Calculated properties

We ran r²SCAN+D3(BJ) on Zr2PtS6 in P-31m, no. 162 (ε_biax = +2% in the (0001) plane) and found that its optical transition energy (median) is 3.761 eV, its strain energy E_s is 6.894 meV atom⁻¹ and its mean in-plane normal stress in the tension-positive convention is 2.533 GPa.

We ran MACE-MPA-0 (machine-learned potential) on ordered MnS0.5Te0.5 in Pmc21, no. 26 and found that its K_0 is 37 GPa.